ωB97M-V/SMD//B3LYP-D4 with 12 explicit outer waters run on substitution step from [MoO2(C2HO4)2(H2O)] + C2H2O4 to [MoO2(C2HO4)2(C2H2O4)] + H2O in water, ligand, in any protonation state: oxalate (remark: not checked against measurements, and ωB97M-V/SMD's mean absolute error on binding constants is 2.5 log units) finished: logarithmic equilibrium constant log K at 25 °C = -6.5, standard Gibbs free energy of reaction at 25 °C = 37.3 kJ mol⁻¹
r²SCAN-D4/SMD//B3LYP-D4 with 12 explicit outer waters run on [VO2(OH)2]⁻ + C6H6O2 = [VO(C6H4O2)(OH)2]⁻ + H2O (aqueous), ligand, in any protonation state: catecholate (remark: not checked against measurements, and ωB97M-V/SMD's mean absolute error on binding constants is 2.5 log units) finished: logarithmic equilibrium constant log K at 25 °C = 1.0
r²SCAN-D4/SMD//B3LYP-D4 with no outer waters run on formation of [SiO2(C9H6NO)(OH)]²⁻ from [SiO2(OH)2]²⁻ and C9H7NO in aqueous solution with release of H2O, ligand, in any protonation state: 8-hydroxyquinolinate (remark: not checked against measurements, and ωB97M-V/SMD's mean absolute error on binding constants is 9.3 log units) finished: logarithmic equilibrium constant log K at 25 °C = -2.1
LC-ωPBE-D3(BJ)/SMD//B3LYP-D4 with no outer waters run on solution-phase reaction [MoO3(OH)]⁻ + C7H6O3 ⇌ [MoO2(C7H4O3)(OH)(H2O)]⁻ in water, ligand, in any protonation state: salicylate (remark: not checked against measurements, and ωB97M-V/SMD's mean absolute error on binding constants is 9.3 log units) finished: logarithmic equilibrium constant log K at 25 °C = -2.3
PBE0-D3(BJ)/SMD//B3LYP-D4 with 12 explicit outer waters run on complex formation in water (C4H6O5 + [TiO(OH)4]²⁻ → [Ti(C4H3O5)(OH)3]²⁻ + 2 H2O), ligand, in any protonation state: L-malate (remark: not checked against measurements, and ωB97M-V/SMD's mean absolute error on binding constants is 2.5 log units) finished: logarithmic equilibrium constant log K at 25 °C = 16.1
PBE0-D3(BJ)/SMD//B3LYP-D4 with 12 explicit outer waters run on substitution step from [Pt(OH)4(H2O)2] + C5H8O2 to [Pt(C5H7O2)(OH)3(H2O)2] + H2O in water, ligand, in any protonation state: acetylacetonate (remark: not checked against measurements, and ωB97M-V/SMD's mean absolute error on binding constants is 2.5 log units) finished: logarithmic equilibrium constant log K at 25 °C = 8.8
r²SCAN-D4/SMD//B3LYP-D4 with 12 explicit outer waters run on aqueous conversion of [Ge(HPO4)(OH)4]²⁻ to [Ge(HPO4)(H2PO4)(OH)3(H2O)]²⁻ by uptake of one neutral H3PO4 molecule, ligand, in any protonation state: phosphate (remark: not checked against measurements, and ωB97M-V/SMD's mean absolute error on binding constants is 2.5 log units) finished: logarithmic equilibrium constant log K at 25 °C = 5.3
ωB97M-V/C-PCM//B3LYP-D4 with no outer waters run on formation of [Ge(C6H5O)(OH)5]²⁻ from [Ge(OH)6]²⁻ and C6H6O in aqueous solution with release of H2O, ligand, in any protonation state: phenolate (remark: not checked against measurements, and ωB97M-V/SMD's mean absolute error on binding constants is 9.3 log units) finished: logarithmic equilibrium constant log K at 25 °C = 1.2
PBE0-D3(BJ)/SMD//B3LYP-D4 with no outer waters run on [WO3(OH)]⁻ + C4H6O5 = [WO2(C4H4O5)(OH)]⁻ + H2O (aqueous), ligand, in any protonation state: L-malate (remark: not checked against measurements, and ωB97M-V/SMD's mean absolute error on binding constants is 9.3 log units) finished: logarithmic equilibrium constant log K at 25 °C = 6.8